{"compound": "(001) Ba₂Ca₃Ag₂ surface", "space_group": "No. 12", "system": "8.8-Å-thick slab", "method": "mBEEF", "near-Fermi-level density of states (DOS, window half-width ≈ 0.2 eV) [states/eV per atom]": 0.839}
{"compound": "(112̄0) Co₂Pd₂Ni surface", "space_group": "No. 160", "system": "5.2-Å-thick slab", "method": "DFT (PBEsol)", "near-Fermi-level density of states (DOS, window half-width ≈ 0.2 eV) [states/eV per atom]": 1.215, "spin polarisation in the vicinity of the Fermi level [%]": -76.97, "largest local magnetic moment (spin contribution) [μB]": 2.009}
{"compound": "TiSnSe4", "space_group": "P-1", "system": "In substituting for Sn, 1 in 4", "method": "rVV10", "ΔE_sub [eV]": 0.17}
{"compound": "HgZn2S2Te", "space_group": "P3m1", "method": "Stillinger-Weber (force field)", "VRH shear modulus G [GPa]": 28.01, "VRH Young's modulus [GPa]": 76.20, "elastic tensor component C11 [GPa]": 146.2, "elastic tensor component C12 [GPa]": 79.57, "elastic tensor component C13 [GPa]": 64.99, "elastic tensor component C33 [GPa]": 116.1}
{"compound": "(101̄1) Sn₄SbP₂ surface", "space_group": "No. 166", "system": "10.5-Å-thick slab", "method": "HISS", "calculated band gap Eg [eV]": 0.00}
{"compound": "CsHgBrICl", "space_group": "No. 11", "method": "r2SCAN+D4", "electron effective mass m* [mₑ]": 0.55}
{"compound": "In₃PAsSb", "space_group": "No. 6", "system": "Si_As defect (site 1 of 2), substitution level 1/4", "method": "hybrid DFT (HSE06)", "calculated HOMO-LUMO gap [eV]": 0.000}
{"compound": "ordered NbS₀.₅Se₁.₅", "space_group": "No. 187", "system": "neutral V_Se defect (site 3 of 3), 36-atom simulation cell", "method": "TPSS", "near-Fermi-level density of states (DOS, window half-width ≈ 0.4 eV) [states/eV per atom]": 0.719}
{"compound": "(110) Ni₂Zr₂Ge₃ surface", "space_group": "No. 63", "system": "7.6-Å-thick slab", "method": "HISS", "calculated band gap Eg [eV]": 0.00}
{"compound": "Hf2Ti3Nb3C4", "space_group": "P3m1", "system": "neutral Hf vacancy (next to 6 Hf, 3 Nb and 3 Ti), 48-atom cell, from the pure elements", "method": "DFT (PBEsol)", "E_f [eV]": 2.44}
{"compound": "beta-barium orthotitanate", "system": "Gd_Ti defect, substitution level 1/4", "method": "hybrid DFT (HSE06)", "remark": "doubtful: the cell isn't fully relaxed", "calculated largest energy gap near the Fermi level [eV]": 2.585, "calculated HOMO-LUMO gap [eV]": 2.585, "net μ_spin per cell [μB]": 6, "largest local magnetic moment (spin contribution) [μB]": 6.883}
{"compound": "TiNb3MoNi", "space_group": "I4/mmm", "method": "SOGGA", "remark": "doubtful: the cell and its end members may not have kept one structure", "ΔE_mix vs. P4/mmm Ti₄MoNi and P4/mmm Nb₄MoNi [meV/atom]": -44.84}
{"compound": "iridium pernitride (IrN₂)", "space_group": "No. 14", "system": "Si_Ir defect, substitution level 1/12", "method": "r2SCAN+D3(BJ)-ATM+SOC", "remark": "doubtful: the cell isn't fully relaxed", "ΔE_sub [eV]": -1.30}
{"compound": "(001) Co₂PdNi₆ surface", "space_group": "No. 12", "system": "7.1-Å-thick slab", "method": "DFT (PBEsol)", "calculated band gap Eg [eV]": 0.00}
{"compound": "Ga6AlSb7", "space_group": "R3", "system": "neutral Sb vacancy (site 3 of 3), 28-atom cell", "method": "PBE0", "largest local magnetic moment (spin contribution) [μB]": 0.059}
{"compound": "ordered ZnS₀.₃₇₅Te₀.₆₂₅", "space_group": "No. 6", "system": "Cu_Zn defect (site 6 of 8), substitution level 1/16", "method": "DFT (PBEsol)", "ΔE_sub [eV]": 0.89}
{"compound": "SrZn₂P₂", "space_group": "No. 139", "method": "DFT (PBEsol)", "calculated HOMO-LUMO gap [eV]": 0.000}
{"compound": "AuAgCuIn", "space_group": "P3m1", "method": "DFT (PBEsol)", "elastic tensor component C33 [GPa]": 177.2, "elastic tensor component C44 [GPa]": 37.42, "Poisson's ratio (Hill)": 0.387, "polycrystalline longitudinal elastic wave velocity vl [km s⁻¹]": 3.525, "S-wave velocity of the polycrystalline material [km s⁻¹]": 1.512, "Debye temperature derived from elastic moduli [K]": 198.1}
{"compound": "BeTlCl3", "space_group": "C2/m", "system": "(110) surface, 13.5 Å film", "method": "DFT (PBEsol)", "specific surface energy [J/m²]": 0.10}
{"compound": "(112̄0) Ti₃TaGa₂C₂ surface", "space_group": "No. 156", "system": "6.1-Å-thick slab", "method": "DFT (r2SCAN)", "average nearest-neighbor distance [Å]": 2.195, "distance between the top and bottom atomic planes of the slab [Å]": 4.664, "smallest interatomic separation [Å]": 1.995}
{"compound": "(110) ScPdIn₂ surface", "space_group": "No. 12", "system": "9.0-Å-thick slab", "method": "r2SCAN+D3(BJ)", "work function Φ [eV]": 4.00}
{"compound": "Mg₆Si₂N", "space_group": "No. 225", "system": "Cd_Mg defect, substitution level 1/48", "method": "DFT (LDA)", "remark": "doubtful: it includes the strain energy of another functional's geometry", "ΔE_sub [eV]": 0.89}
{"compound": "(010) BaAg₂VS₄ surface", "space_group": "No. 23", "system": "7.0-Å-thick slab", "method": "hybrid DFT (HSE06)", "remark": "doubtful", "conduction band minimum below the vacuum level [eV]": 4.13}
{"compound": "Hf2TiSe2Te4", "system": "Br substituting for Te (next to 3 Hf) in a sheet, 1 in 12", "method": "DFT (r2SCAN)", "remark": "doubtful", "near-Fermi-level density of states (DOS, window half-width ≈ 0.4 eV) [states/eV per atom]": 0.333}